DFT results

formula; system; method; remark; classical hole trapping barrier from configuration-coordinate potential energy curves, defect charge 0 before capture [eV]; activation barrier for capture of a hole at charge 0, Marcus model [eV]
baddeleyite-type hafnium oxide; Ir on the Hf site (Ir_Hf), net spin 0 μB at charge +1 and 1 μB at charge 0; DFT-r2SCAN; "the spin is unsure; a lower electronic state was found; the host also self-traps holes; such barriers missed their lab check, and real ones can be far lower"; 0.00; 0.00